Mg4CdS5 (space group I-4m2, no. 119), (001)-oriented surface, top layer a half-occupied layer of Cd, then S, from the bulk band edges
functional: HSE06
E_vac − E_VBM: 6.58 eV

Ag2MgSnS4 (space group I-4), (110) surface, ending in half a plane of AgMg over S, from the bulk band edges
functional: HSE06
E_vac − E_VBM: 6.98 eV